| Compound | Space group | Case | Theory | Remark | Result |
|---|---|---|---|---|---|
| ordered In0.4Ga0.6Sb | C2 | neutral indium-on-gallium antisite defect (InGa) (site 1 of 2), 30-atom host supercell, chemical potentials taken from the elemental phases | DFT-r2SCAN | - | E_f 0.0 eV |
| 3R-MoSe2 | R3m | sheet, 3 layers | PBE+D3(BJ) | - | CBM effective mass 0.66 m0 |
| GeP | - | sheet | DFT-PBE | - | EA 4.0 eV |
| intermetallic TlInBi2 | Pmma | (100) surface, thickness t = 4.8 Å | DFT-PBEsol | doubtful | N(E) within ~0.2 eV of EF 0.386 states/eV per atom |
| lutetium scandium aluminum nitride (LuScAlN3) | Imm2 | (010) surface, thickness t = 6.8 Å | PET-OMAD-S (machine-learned potential) | - | specific surface energy 1.0 J/m2 |
| intermetallic Ca2Sn | Pnma | (001) surface, thickness t = 4.8 Å | DFT-r2SCAN | doubtful: it includes the strain energy of another functional's geometry | specific surface energy 0.9 J/m2 |
| GeC3Si4O16 | C2 | - | DFT-PBE | - | volume per atom 12 Å³/atom |
| TaNbWRu9 | P3m1 | - | DFT-PBE | - | calculated band-gap energy 0.0 eV |
| intermetallic YPtCu4 | F-43m | neutral yttrium vacancy (VY), supercell size: 24 atoms | PBE+rVV10L | - | N(E) within ~0.4 eV of EF 0.417 states/eV per atom |
| ordered Sn0.25Si0.25Ge0.5 | Cm | neutral germanium-on-silicon antisite defect (GeSi) (site 3 of 3), supercell size: 36 atoms | DFT-HSE06 | - | calculated width of the largest electronic gap close to EF 0.565 eV; calculated occupied-unoccupied gap 0.565 eV |
| PtSeTe | P3m1 | - | DFT-PBEsol | - | volume per atom 22 Å³/atom |
| lutetium aluminum oxide (LuAlO3) | R3c | - | DFT-PBEsol | - | calculated width of the largest electronic gap close to EF 5.280 eV; calculated occupied-unoccupied gap 5.280 eV |